DFT results

CuPt-ordered In2PAs (R3m); PBEsol; volume per atom 26.8 A^3/atom